Simulation summary

chalcopyrite zinc silicon diphosphide, point defect Mn_Si, 1 in 10 by DFT-r2SCAN => substitutional energy 1.2 eV